DFT results

r2SCAN on HSE06 geometries predicts that Fe on Zr's site in monoclinic ZrO2 (space group P21/c) (charge +2, spin 3, about C1 symmetry, nucleus: O with 3 Zr at 2.15 to 2.24 Å, 2.94 Å from the atom with the most spin) (remark: in a test radical the isotropic part was over 25% off the all-electron value) has an isotropic ¹⁷O hyperfine constant A_iso of -14.9 MHz and an anisotropic ¹⁷O hyperfine coupling constant b (A∥ = a + 2b) of -18.5 MHz.
r2SCAN on HSE06 geometries predicts that a titanium-site vacancy in rutile TiO₂ (space group P4₂/mnm) (charge 0, spin 1, about C1 symmetry, nucleus: O with 2 Ti at 1.79 to 1.81 Å, 2.45 Å from the atom with the most spin) (remark: the state is in doubt; in a test radical the isotropic part was over 25% off the all-electron value) has an isotropic ¹⁷O hyperfine constant A_iso of -3.93 MHz and an anisotropic ¹⁷O hyperfine coupling constant b (A∥ = a + 2b) of -2.89 MHz.
r2SCAN on HSE06 geometries gives O on C's site next to O on C's site in 4H-SiC (space group P63mc) (4H polytype, charge -1, spin 1/2, on the hexagonal site of C and the hexagonal site of C, about C1 symmetry, nucleus: O with 3 Si at 1.74 to 1.93 Å, part of the defect, 3.97 Å from the atom with the most spin) (remark: in a test radical the isotropic part was over 25% off the all-electron value) an isotropic ¹⁷O hyperfine constant A_iso of -15.0 MHz and an anisotropic ¹⁷O hyperfine coupling constant b (A∥ = a + 2b) of -0.49 MHz.
hybrid DFT (HSE06) predicts that magnesium at the tin position in rutile SnO₂ (charge -1, spin 1/2, about Cs symmetry, nucleus: O with 2 Sn at 2.01 to 2.02 Å and 1 Mg at 2.08 Å, 2.92 Å from the atom with the most spin, mean of 2 alike) has an isotropic ¹⁷O hyperfine constant A_iso of -4.04 MHz, an anisotropic ¹⁷O hyperfine coupling constant b (A∥ = a + 2b) of -3.98 MHz, a ¹⁷O nuclear quadrupole coupling e²Qq/h of 5.64 MHz, an electric field gradient asymmetry parameter of 0.73, a Voronoi atomic spin population ρ of 0.021 electrons and a PAW-sphere s spin population of the atom of 0.001 electrons.
PBEsol on HSE06 geometries gives arsenic at the oxygen position in ZnO (charge 0, spin 1/2, about Cs symmetry, nucleus: O with 4 Zn at 1.96 to 1.98 Å, 3.3 Å from the atom with the most spin, mean of 2 alike) an isotropic ¹⁷O hyperfine constant A_iso of -8.27 MHz, an anisotropic ¹⁷O hyperfine coupling constant b (A∥ = a + 2b) of -4.72 MHz, a ¹⁷O nuclear quadrupole coupling e²Qq/h of -0.90 MHz and a Voronoi atomic spin population ρ of 0.030 electrons.
PBEsol on HSE06 geometries predicts that carbon at the oxygen position in MgO (charge +1, spin 3/2, about Oh symmetry, nucleus: O with 6 Mg at 2.10 to 2.13 Å, 2.96 Å from the atom with the most spin, mean of 12 alike) has an isotropic ¹⁷O hyperfine constant A_iso of -3.01 MHz, an anisotropic ¹⁷O hyperfine coupling constant b (A∥ = a + 2b) of -2.91 MHz, a ¹⁷O nuclear quadrupole coupling e²Qq/h of 0.54 MHz and a Voronoi atomic spin population ρ of 0.050 electrons.
r2SCAN on HSE06 geometries gives an oxygen-site vacancy in α-quartz SiO₂ (space group P3₂21) (charge -1, spin 1/2, about C1 symmetry, nucleus: O with 2 Si at 1.60 to 1.61 Å, 3.79 Å from the atom with the most spin) (remark: a lower, rearranged state exists; in a test radical the isotropic part was over 25% off the all-electron value) an isotropic ¹⁷O hyperfine constant A_iso of -10.7 MHz and an anisotropic ¹⁷O hyperfine coupling constant b (A∥ = a + 2b) of -0.87 MHz.
PBEsol on HSE06 geometries predicts that a pair made of a hafnium-site vacancy and interstitial hydrogen in zircon-type HfSiO₄ (charge 0, spin 1/2, about C1 symmetry, nucleus: O with 1 Si at 1.63 Å and 2 Hf at 2.11 to 2.29 Å, 2.82 Å from the atom with the most spin) (remark: this charge is never the stable one) has an isotropic ¹⁷O hyperfine constant A_iso of -2.73 MHz, an anisotropic ¹⁷O hyperfine coupling constant b (A∥ = a + 2b) of -5.47 MHz, a ¹⁷O nuclear quadrupole coupling e²Qq/h of 2.58 MHz and a Voronoi atomic spin population ρ of 0.033 electrons.
PBEsol on HSE06 geometries gives copper at the aluminum position in α-Al₂O₃ (charge -1, spin 1/2, about C1 symmetry, nucleus: O with 3 Al at 1.80 to 1.92 Å and 1 Cu at 2.16 Å, 2.16 Å from the atom with the most spin) an isotropic ¹⁷O hyperfine constant A_iso of -7.71 MHz, an anisotropic ¹⁷O hyperfine coupling constant b (A∥ = a + 2b) of -5.48 MHz, a ¹⁷O nuclear quadrupole coupling e²Qq/h of 2.27 MHz and a Voronoi atomic spin population ρ of 0.028 electrons.
PBEsol on HSE06 geometries predicts that C on O's site next to a vacancy of O in HfZrO4 (space group Pc) (polar orthorhombic phase, Hf and Zr in alternate (001) planes, charge -1, spin 1/2, on the O site with 1 Hf and 2 Zr at a mean 2.11 Å and the O site with 2 Hf and 2 Zr at a mean 2.19 Å, about C1 symmetry, nucleus: O with 2 Zr at 2.06 to 2.13 Å and 1 Hf at 2.14 Å, 2.13 Å from the atom with the most spin) (remark: this charge is never the stable one) has an isotropic ¹⁷O hyperfine constant A_iso of -5.25 MHz, an anisotropic ¹⁷O hyperfine coupling constant b (A∥ = a + 2b) of -2.55 MHz, a ¹⁷O nuclear quadrupole coupling e²Qq/h of 0.92 MHz and a Voronoi atomic spin population ρ of 0.040 electrons.
r2SCAN on HSE06 geometries predicts that a pair made of aluminum at the hafnium position and an oxygen-site vacancy in monoclinic HfO₂ (space group P2₁/c) (charge 0, spin 1/2, on the O site with 3 Hf at a mean 2.08 Å, about C1 symmetry, nucleus: O with 1 Al at 1.84 Å and 2 Hf at 2.04 to 2.14 Å, 4.02 Å from the atom with the most spin) (remark: in a test radical the isotropic part was over 25% off the all-electron value) has an isotropic ¹⁷O hyperfine constant A_iso of -12.3 MHz and an anisotropic ¹⁷O hyperfine coupling constant b (A∥ = a + 2b) of -1.69 MHz.
hybrid DFT (HSE06) predicts that Ca on In's site in bixbyite In2O3 (space group Ia-3) (charge +1, spin 1, on the In site with 6 O at a mean 2.18 Å, about Ci symmetry, nucleus: O with 2 In at 2.15 to 2.23 Å and 1 Ca at 2.37 Å, with the most spin, mean of 2 alike) (remark: a lower, rearranged state exists) has an isotropic ¹⁷O hyperfine constant A_iso of -19.9 MHz, an anisotropic ¹⁷O hyperfine coupling constant b (A∥ = a + 2b) of -56.9 MHz, a ¹⁷O nuclear quadrupole coupling e²Qq/h of -13.4 MHz, an electric field gradient asymmetry parameter of 0.30, a Voronoi atomic spin population ρ of 0.757 electrons and a PAW-sphere s spin population of the atom of 0.011 electrons.
hybrid DFT (HSE06) gives a vacancy of Ge in rutile GeO2 (space group P42/mnm) (charge -2, spin 1, about Ci symmetry, nucleus: O with 3 Ge at 1.88 to 1.93 Å, 2.48 Å from the atom with the most spin, mean of 2 alike) an isotropic ¹⁷O hyperfine constant A_iso of -7.61 MHz, an anisotropic ¹⁷O hyperfine coupling constant b (A∥ = a + 2b) of -6.35 MHz, a ¹⁷O nuclear quadrupole coupling e²Qq/h of 7.12 MHz, an electric field gradient asymmetry parameter of 0.08, a Voronoi atomic spin population ρ of 0.067 electrons and a PAW-sphere s spin population of the atom of 0.002 electrons.
DD-PBE0 on HSE06 geometries predicts that an yttrium-site vacancy in cubic Y₂O₃ (charge +2, spin 3/2, on the Y site with 6 O at a mean 2.28 Å, about C2 symmetry, nucleus: O with 3 Y at 2.17 to 2.23 Å, 3.13 Å from the atom with the most spin, mean of 2 alike) (remark: the state is in doubt; the ground state is unsure) has an isotropic ¹⁷O hyperfine constant A_iso of -2.50 MHz, an anisotropic ¹⁷O hyperfine coupling constant b (A∥ = a + 2b) of -2.33 MHz, a ¹⁷O nuclear quadrupole coupling e²Qq/h of 1.01 MHz and a Voronoi atomic spin population ρ of 0.047 electrons.
PBEsol on HSE06 geometries gives a pair made of carbon at the oxygen position and an oxygen-site vacancy in β-Ga₂O₃ (space group C2/m) (charge +1, spin 1/2, on the O site with 3 Ga at a mean 1.91 Å and the O site with 4 Ga at a mean 2.01 Å, about Cs symmetry, nucleus: O with 4 Ga at 1.87 to 2.18 Å, 2.83 Å from the atom with the most spin, mean of 2 alike) (remark: this charge is never the stable one) an isotropic ¹⁷O hyperfine constant A_iso of -8.03 MHz, an anisotropic ¹⁷O hyperfine coupling constant b (A∥ = a + 2b) of -3.20 MHz and a Voronoi atomic spin population ρ of 0.020 electrons.
hybrid DFT (HSE06) predicts that Tc on Ga's site in InGaZnO4 (space group P2/m) (Ga and Zn ordered in rows, charge +3, spin 1/2, about Cs symmetry, nucleus: O with 1 Tc at 1.76 Å, 1 Ga at 2.09 Å and 1 Zn at 2.23 Å, 1.76 Å from the atom with the most spin, mean of 2 alike) has an isotropic ¹⁷O hyperfine constant A_iso of -1.97 MHz, an anisotropic ¹⁷O hyperfine coupling constant b (A∥ = a + 2b) of -7.11 MHz, a ¹⁷O nuclear quadrupole coupling e²Qq/h of -3.27 MHz, an electric field gradient asymmetry parameter of 0.84, a Voronoi atomic spin population ρ of 0.022 electrons and a l = 1 component of the spin population in the atom's PAW sphere of 0.009 electrons.
r2SCAN on HSE06 geometries gives a strontium-site vacancy in antiferrodistortive SrTiO₃ (charge -1, spin 1/2, about C1 symmetry, nucleus: O with 2 Ti at 1.89 to 2.06 Å and 2 Sr at 2.64 to 2.74 Å, 2.71 Å from the atom with the most spin, mean of 2 alike) (remark: this charge is never the stable one; some of the distortion may be the host's own; in a test radical the isotropic part was over 25% off the all-electron value) an isotropic ¹⁷O hyperfine constant A_iso of -8.58 MHz and an anisotropic ¹⁷O hyperfine coupling constant b (A∥ = a + 2b) of -8.89 MHz.